We ran MACE-MPA-0+D3(BJ) (machine-learned potential) on La2YCu3O6 in C2/m and found that its E$_{f}$ is -2.46 eV per atom. When FeSb2 in Pnnm is calculated with PBEsol, the E$_{f}$ is -0.11 eV per atom. Experimentally, it has a formation enthalpy of -15.1 kJ/mol (298 K). We ran r2SCAN on IrNi$_{2}$ in I4/mcm (remark: doubtful: it includes the strain energy of another functional's geometry) and found that its E$_{f}$ is 0.40 eV per atom. When SnTe$_{2}$ in Fd$\bar{3}$m is calculated with PET-OMat-S (machine-learned potential), the E$_{f}$ is -0.12 eV per atom. We ran PET-OMAD-S (machine-learned potential) on CaIn$_{2}$Sn in P4/mmm and found that its E$_{f}$ is -0.42 eV per atom. When antiperovskite Sc$_{3}$InC in Pm$\bar{3}$m is calculated with PBE, the E$_{f}$ is -0.70 eV per atom. When AlTa$_{5}$C$_{6}$ in P$\bar{3}$m1 is calculated with PBEsol, the E$_{f}$ is -0.51 eV per atom. We ran AM05 on Li$_{2}$HgSn in F$\bar{4}$3m and found that its E$_{f}$ is -0.36 eV per atom.